Simulation summary

Within PW6B95-D3(BJ)//ωB97X-D3(BJ), the gas-phase ligand exchange Rh(CH2CHCH2)(CO)2 + BH3 → RhH(CO)2 + BH2CH2CHCH2 (remark: not checked against measurements) is found to have a transition-state enthalpy at 298 K (relative to the separated reactants, singlet path, step 1 of 2) of -14.4 kJ/mol.